Calculated properties

[rev-vdW-DF2] NMe3 adsorbed on W(110), with half a layer of O in threefold hollows (2×1), molecular adsorption, coverage 0.88 nm⁻²: shortest N(adsorbate)-W(surface) bond length = 2.69 Å